Simulation summary

## Fr2Se, (110) surface slab, about 15 Å thick, with Rb for the outermost Fr
DFT-r2SCAN results
ionisation energy: 3.49 eV

## trigonal MgN2Zn2 (space group P-3m1), (10-11) surface plane, 7.7 Å film
DFT-PBEsol results
ionisation energy: 4.07 eV

## HfS8Zr3, nanosheet
N12-SX results
ionisation energy: 7.03 eV

## monoclinic TaO2 (tantalum dioxide) (space group P21/c), (0 1 0) surface plane, 4.8 Å film
DFT-HSE06 results
ionisation energy: 5.11 eV

## rhombohedral As2Cs4Zn (space group R-3m), (11-20) surface plane, 12.3 Å film
optB88-vdW results
ionisation energy: 1.78 eV

## BiPO4 (space group Cmcm), (100) surface, 7.0 Å film
HSEsol results
ionisation energy: 7.15 eV

## trirutile nickel tantalate, (1 0 0) surface plane, 7.1 Å film
r²SCAN+rVV10 results
ionisation energy: 7.45 eV

## SrRu2O6 (space group P63/mcm), (10-11) surface, 4.1 Å film
DFT-r2SCAN results
ionisation energy: 5.60 eV